Calculated properties

Compound  Space group  System  Functional  Remark  ¹⁷⁷Hf Fermi contact hyperfine interaction [MHz]  ¹⁷⁷Hf anisotropic hyperfine parameter b (A∥ = a + 2b) [MHz]
monoclinic HfO2  P21/c  vacancy of O next to a vacancy of O, charge -1, spin 1/2, on the O site with 4 Hf at a mean 2.20 Å and the O site with 4 Hf at a mean 2.20 Å, about Ci symmetry, nucleus: Hf with 7 O at 2.04 to 2.24 Å, 4.05 Å from the atom with the most spin, mean of 2 alike  DFT-HSE06  hardly checked against measurements for such a metal; the orbital term is left out, and may be large; the isotropic part lacks core polarization  4.58  -0.10